Computed values

Q: What does r²SCAN give for Cr substituting for Cu in Cu3N (Pm-3m) (1 in 24)?
A: The lattice parameter a is 3.800 angstrom, the average bond length at the dopant site (2 nearest neighbors) is 1.984 angstrom and the change in average atomic volume is 0.862 %.

Q: What does r²SCAN give for C substituting for S (site 8 of 8) in ZnS (P3m1) (1 in 24)?
A: The lattice parameter a is 3.790 angstrom, the unit-cell parameter c is 24.75 angstrom, the average bond length at the dopant site (4 nearest neighbors) is 2.049 angstrom and the change in average atomic volume is -1.696 %.